Computed values

compound, space group, theory, formation energy [eV per atom]
ZnTaO3, "P-1, triclinic", r²SCAN, -2.39